YScV2Si4S4 (space group I4mm) by SevenNet-0 (machine-learned potential) -> volume per atom 16.7 Å³/atom